Rb3UTe4 (P2/c) by r²SCAN+rVV10 => formation enthalpy -1.14 eV/atom
francium niobium bromide FrNbBr6 (C2/c, monoclinic) by r²SCAN+rVV10 => formation enthalpy -1.32 eV/atom
potassium copper indium fluoride K2Cu3InF12 (C2/m, monoclinic) by r²SCAN => formation enthalpy -2.31 eV/atom
Zr-Rh-Zn compound ZrRhZn2 (Pmmn, orthorhombic) by r²SCAN => formation enthalpy -0.55 eV/atom